DFT results

Task: estimate the a dielectric-dependent hybrid with spin–orbit coupling result for β-Al0.5In0.25Ga1.25O3/β-(Al0.125Ga0.875)2O3 on β-Ga2O3(−201).
Answer: electron barrier from β-Al0.5In0.25Ga1.25O3 into β-(Al0.125Ga0.875)2O3 -0.096 eV, calculated energy gap of β-Al0.5In0.25Ga1.25O3 5.183 eV and calculated energy gap of β-(Al0.125Ga0.875)2O3 5.247 eV

Task: estimate the HSE06 with spin–orbit coupling result for AlGaP (12.5% Al)/In0.25Al0.375Ga0.375P on GaP(001).
Answer: electron barrier from Al0.125Ga0.875P into In0.25Al0.375Ga0.375P -0.234 eV, hole barrier from Al0.125Ga0.875P into In0.25Al0.375Ga0.375P 0.015 eV, calculated energy gap of Al0.125Ga0.875P 2.230 eV and calculated energy gap of In0.25Al0.375Ga0.375P 2.011 eV

Q: What does HSE06 with spin–orbit coupling give for GaAsP (12.5% P)/InAlP (25% In) on GaAs(001)?
A: The electron barrier from GaAs0.875P0.125 into In0.25Al0.75P is -0.146 eV, the hole barrier from GaAs0.875P0.125 into In0.25Al0.75P is 0.794 eV, the calculated energy gap of GaAs0.875P0.125 is 1.401 eV and the calculated energy gap of In0.25Al0.75P is 2.049 eV.

Task: estimate the HSE06 with spin–orbit coupling result for In0.3125Ga0.6875P0.875Sb0.125/Al0.875Ga0.125As0.75P0.25 on GaAs(001).
Answer: electron barrier from In0.3125Ga0.6875P0.875Sb0.125 into Al0.875Ga0.125As0.75P0.25 -0.144 eV, hole barrier from In0.3125Ga0.6875P0.875Sb0.125 into Al0.875Ga0.125As0.75P0.25 0.463 eV, calculated energy gap of In0.3125Ga0.6875P0.875Sb0.125 1.612 eV and calculated energy gap of Al0.875Ga0.125As0.75P0.25 1.932 eV

Q: What does HSE06 with spin–orbit coupling give for In0.75Ga0.25As0.8125P0.1875/GaAs0.6875Sb0.3125 on InP(001)?
A: The electron barrier from In0.75Ga0.25As0.8125P0.1875 into GaAs0.6875Sb0.3125 is 0.342 eV, the hole barrier from In0.75Ga0.25As0.8125P0.1875 into GaAs0.6875Sb0.3125 is -0.344 eV, the calculated energy gap of In0.75Ga0.25As0.8125P0.1875 is 0.630 eV and the calculated energy gap of GaAs0.6875Sb0.3125 is 0.628 eV.

Q: What does HSE06 with spin–orbit coupling give for In0.8125Al0.1875Sb/InSb on In0.8125Al0.1875Sb(001)?
A: The electron barrier from In0.8125Al0.1875Sb into InSb is -0.205 eV, the hole barrier from In0.8125Al0.1875Sb into InSb is -0.121 eV, the calculated energy gap of In0.8125Al0.1875Sb is 0.423 eV and the calculated energy gap of InSb is 0.098 eV.

Q: What does a dielectric-dependent hybrid with spin–orbit coupling give for YScO3/Ba0.5Sr0.5GeO3 on SrTiO3(001) (remark: this method failed a lab check: barrier for electrons)?
A: The electron barrier from YScO3 into Ba0.5Sr0.5GeO3 is -5.192 eV.

Task: estimate the a dielectric-dependent hybrid with spin–orbit coupling result for SrZr0.75Sn0.25O3/LaScO3 on KNbO3(001) (remark: this method failed a lab check: barrier for electrons).
Answer: electron barrier from SrZr0.75Sn0.25O3 into LaScO3 0.395 eV

Task: estimate the HSE06 with spin–orbit coupling result for GaAsSb (87.5% Sb)/AlGaSb (18.75% Al) on GaSb(001).
Answer: electron barrier from GaAs0.125Sb0.875 into Al0.1875Ga0.8125Sb 0.288 eV, hole barrier from GaAs0.125Sb0.875 into Al0.1875Ga0.8125Sb 0.074 eV, calculated energy gap of GaAs0.125Sb0.875 0.438 eV and calculated energy gap of Al0.1875Ga0.8125Sb 0.800 eV

Task: estimate the HSE06 with spin–orbit coupling result for Zn0.125Mg0.875S0.5Se0.5/GaAs on GaAs(110) (remark: this method failed a lab check: barrier for electrons).
Answer: electron barrier from Zn0.125Mg0.875S0.5Se0.5 into GaAs -0.404 eV

Task: estimate the a dielectric-dependent hybrid with spin–orbit coupling result for β-(In0.125Ga0.875)2O3/β-Al1.25In0.5Ga0.25O3 on β-Al0.25In0.5Ga1.25O3(010).
Answer: electron barrier from β-(In0.125Ga0.875)2O3 into β-Al1.25In0.5Ga0.25O3 0.667 eV, calculated energy gap of β-(In0.125Ga0.875)2O3 4.652 eV and calculated energy gap of β-Al1.25In0.5Ga0.25O3 5.431 eV

Task: estimate the a dielectric-dependent hybrid with spin–orbit coupling result for PbHf0.75Ti0.25O3/PbSnO3 on KTaO3(001) (remark: this method failed a lab check: barrier for electrons).
Answer: electron barrier from PbHf0.75Ti0.25O3 into PbSnO3 -0.257 eV